Formula; Symmetry; System; Theory; Remark; Result
aqueous equilibrium C6H20N4²⁺ ⇌ C6H19N4⁺ + H⁺; -; ligand, in any protonation state: triethylenetetramine; ωB97M-V/SMD//B3LYP-D4 with 12 explicit outer waters; the method's mean absolute error on like measurements is 1.1 log units; "acidity constant pK_a at 25 °C 7.2; standard molar Gibbs energy of reaction at 25 °C 41.2 kJ mol⁻¹"
interstitial oxygen in amorphous indium gallium zinc oxide (In:Ga:Zn = 1:3:2); -; peroxide site, bond lengths at q = 0: O(1)–Ga 1.92 Å, O(1)–Zn 2.12 Å, O(2)–Ga 1.89 Å, O(2)–Zn 2.00 Å; HISS; "a learned potential made the glass; not checked against measurements, and a related check on crystals missed; a single hole may be bound too weakly; one site in one model"; "(0/-) defect level below the bottom of the conduction band 1.04 eV; (-/2-) defect level below the bottom of the conduction band 1.91 eV; (0/-) defect level above the top of the valence band 2.72 eV; (-/2-) defect level above the top of the valence band 1.86 eV"
amorphous In-Ga-Zn oxide (In:Ga:Zn = 4:2:3); -; "Ga atom (with a share of the trapped electrons; neighbours O at 1.88, 1.89 and 1.95 Å; nearest metal Ga at 2.77 Å; 1.53 Å from the defect) at an O vacancy (charge 0; the missing O was bonded to 2 In and 2 Ga; nearest metals Ga at 1.5 Å, Ga at 1.9 Å, In at 2.4 Å, In at 2.5 Å and Zn at 3.5 Å)"; r²SCAN; "not checked against measurements; a learned potential made the glass; it may ionize in a larger cell; with the core hole its sign may differ"; "initial-state Ga 1s core-level shift (CLS) from the mean Ga binding energy in the defect-free film 0.22 eV; Ga 1s binding energy shift in the initial-state approximation, relative to the same atom without the defect 0.09 eV"
CuAl2; I4/mcm; Ta on Cu's site; r²SCAN; -; "net Bader charge of tantalum -1.49 e; Ta magnetic moment 0.0 Bohr magnetons; relaxation volume ΔV_rel 15.2 Å3; nearest Ta–Cu separation 2.48 Å; nearest Ta–Al separation 2.66 Å"
NH adsorbed on Si/Ti-terminated Ti5Si3(0001); -; in-plane cell area 1.44 nm²; rev-vdW-DF2; "not checked against measurements; the program warned about an electronic state"; "average formation energy per adsorbate with respect to NH3 and H2 gases, 0.7 adsorbates/nm² -2.04 eV; average formation energy per adsorbate with respect to NH3 and H2 gases, 2.8 adsorbates/nm² -1.64 eV"
4H-silicon carbide; -; O in an interstitial position next to an O substitutional on C, 4H polytype, charge +1, spin 1/2, on the hexagonal site of C, about Cs symmetry, nucleus: Si with 4 C at 1.86 to 1.89 Å, 2.97 Å from the atom with the most spin, mean of 2 alike; HSE06; this charge is never the stable one; "site spin magnetisation (Voronoi-cell integration) 0.017 electrons; s-orbital spin population in the atom's PAW sphere 0.003 electrons; net p-electron spin within the atom's projector augmented-wave sphere 0.003 electrons; d-projected spin magnetization within the atom's PAW sphere 0.004 electrons"
monoclinic HfO2; P21/c; Ti on Hf's site, charge +1, spin 1/2, about C1 symmetry, nucleus: O with 3 Hf at 2.03 to 2.18 Å, 2.76 Å from the atom with the most spin; DD-PBE0 on HSE06 geometries; -; "Fermi contact hyperfine coupling a_iso of ¹⁷O -6.91 MHz; anisotropic part b of the ¹⁷O hyperfine interaction (A∥ = a_iso + 2b) -7.29 MHz; site spin magnetisation (Voronoi-cell integration) 0.041 electrons"
zinc oxide; -; Zn vacancy next to a N substitutional on O, q = +1, S = 1, approximate C1 symmetry; PBEsol on HSE06 geometries; -; "integrated spin density summed over all N sites 0.79 electrons; integrated spin density summed over all O sites 0.98 electrons; integrated spin density summed over all Zn sites 0.23 electrons"
adsorbate-free β-Si3N4(0001); -; "F atom (in F4W; bonded to W; one of 3 alike) of reacted WF6 (split into F4W (on N and Si) and 2 × F (on Si)), θ = 0.67 nm⁻²"; r2SCAN+rVV10; "the surface is metastable, as it has a lower form; other products may be lower"; "bond length d(F-W) 1.82 Å; z − z(top heavy atom of the adsorbate-free surface) 2.4 Å"
one Cu atom on free-standing monolayer 1H-MoS2 with one S vacancy in the top face, under 6% biaxial tensile strain; -; -; rev-vdW-DF2 on r2SCAN+rVV10 geometries; the same calculation in r2SCAN+rVV10 missed its lab check; "adsorption energy at the most stable site, relative to the isolated atom (positive = bound) 3.57 eV; ΔE_TS for atom permeation, referenced to the gas-phase atom -1.98 eV; most favourable site energy, adatom on the perfect sheet taken as zero -1.61 eV; transition-state energy for passing through the sheet, relative to an adatom on the pristine sheet -0.02 eV"
otherwise hydrogen-terminated Si(001) 2x1 surface with rebonded SB-type steps; -; reaction SnCl4(g) → SnCl3* + Cl* (dissociative adsorption) at two neighbouring rebonded atoms at a step's foot (bare Si and bare Si), A = 4.73 nm² per surface cell; r2SCAN+rVV10; "this method missed its lab check on barriers; no saddle was found"; reaction barrier referenced to the starting point of the path 0.00 eV
Al substituting for Cu at the coincidence interface of Al-terminated θ-CuAl2(001) with two sheets of graphene; -; most stable site, one antisite atom per 1.08 nm², matched at 3:20 surface cells, rotated by 15°, graphene strained by 3.5% and -0.4%; r2SCAN+rVV10; an idealized interface, with no sites tried inside the graphene; "smallest Al-Cu interatomic spacing involving the antisite atom 2.57 Å; nearest-neighbour Al-Al distance of the antisite atom 2.63 Å; Voronoi polyhedron volume, Al antisite 17.2 Å3"
Mo(NH2)Br3* dissociation to Mo(NH2)Br2* and Br* on the Mo/N termination of β-Mo2N(001); -; -; optB88-vdW//rev-vdW-DF2; the same calculation in rev-vdW-DF2 missed its lab check; transition-state energy relative to the adsorbed reactant 0.36 eV
H_O in a-InGaZnO4 (cooling rate 270 K/ps); -; mean over 3 sites with 2 In + 1 Ga + 1 Zn around the site; HSE06; "a learned potential made the glass; not checked against measurements; in r2SCAN it would probably ionise first at some sites"; "lowest activation energy for one-step transfer of H from metal to oxygen forming OH, charge +1 1.12 eV; lowest elementary-step migration energy of metal-bound H to another metal, charge +1 1.81 eV"
gas-phase reaction Ge2H6 → GeH3 + GeH3; -; -; a collision-limit estimate on r2SCAN-D4//PBE0-D3(BJ); not checked against measurements; "log10 of the upper limit to the high-pressure-limit rate constant (s⁻¹) at 200 °C -12.5; log10 of the upper limit to the high-pressure-limit rate constant (s⁻¹) at 300 °C -7.3; log10 of the upper limit to the high-pressure-limit rate constant (s⁻¹) at 400 °C -3.6"
gaseous Mo(MeCp)(CO)2(NO); -; name: dicarbonyl(methylcyclopentadienyl)(nitrosyl)molybdenum; ωB97X-D3(BJ); -; "C-Mo-N bond angle (min.) 91 deg; θ_max(C–Mo–N) 92 deg; MeCp-Mo-N angle 131 degrees"
the gas-phase dissociative electron attachment e⁻ + ReMe3 → ReMe2 + CH3⁻; -; -; PBE0-D3(BJ)//ωB97X-D3(BJ); not checked against measurements; thermochemical onset at 0 K 2.75 eV
[Zr(OH)4(H2O)2](aq) + C3H7NO2 ⇌ [Zr(C3H6NO2)(OH)3(H2O)](aq) + 2 H2O; -; ligand, in any protonation state: L-alaninate; ωB97M-V/C-PCM//B3LYP-D4 with no outer waters; not checked against measurements, and ωB97M-V/SMD's mean absolute error on binding constants is 8.1 log units; base-10 logarithm of the equilibrium constant at 25 °C 9.3
surface reaction Ti(CH3CH(CH2)CH3)(CH3)Cl2(ads) → Ti(CH3C(CH2)CH3)(CH3)Cl2(ads) + H(ads) on Al-terminated Al3Ti(110); -; -; rev-vdW-DF2; "this method missed its lab check; further bonds break past the saddle"; transition-state energy relative to the adsorbed reactant 0.92 eV
gas-phase dissociative electron attachment e⁻ + Zr(allyl)Cl3 → Zr(allyl)Cl2 + Cl⁻; -; -; B2GP-PLYP-D3(BJ)//ωB97X-D3(BJ); not checked against measurements; thermochemical onset at 0 K 0.97 eV
Cl atom elimination from TiHCl2 upon gas-phase electron capture to leave the TiHCl⁻ anion; -; -; PBE0-D3(BJ)//ωB97X-D3(BJ); "not checked against measurements; a ground state's spin is unsure"; thermochemical onset at 0 K 3.60 eV
adsorbed SO2 on bare Cu(111); -; associative (non-dissociative) adsorption at 1.14 nm⁻²; vdW-DF2; the same calculation in r2SCAN+rVV10 missed its lab check; E_ads (negative for stable adsorption) -0.51 eV
amorphous Si4O5N2; -; one triplet O2 molecule, at one cell's lowest site, centred 2.97 Å from the nearest atom of the undisturbed glass, closest contact O to O 2.94 Å; rev-vdW-DF2 on r2SCAN+rVV10 geometries; "not checked against measurements; a learned potential made the glass; the search can miss sites where the gas takes an electron or reacts"; E_sol (vs. free gas, < 0 if bound) -0.27 eV
Ga-adatom-stabilized clean GaN(000-1)-(2×2) surface; -; "reaction N2H4(g) → NH2* + NH2* (dissociative adsorption; NH2 goes to the N rest atom and NH2 to the Ga adatom) at an adatom and the nearest rest atom (bare Ga and bare N), A = 1.05 nm² per surface cell"; r2SCAN+rVV10; this method missed its lab check on barriers; "energy barrier measured from the adsorbed state 1.28 eV; ΔE_TS with reactants at infinite separation as reference -0.60 eV; reverse activation barrier E_a(rev) 2.37 eV"